First-principles data

We ran DFT (r2SCAN) on an O atom (bonded to 1 In and 2 Ga at 1.86 to 2.20 Å) in a-InGaZnO4 (low density, 5.53 g/cc) (defect-free, quenched sample 1) (remark: such values missed their lab check; a learned potential made the glass) and found that its ¹⁷O QCC (C_Q) is 4.22 MHz and its quadrupolar asymmetry parameter η_Q is 0.58.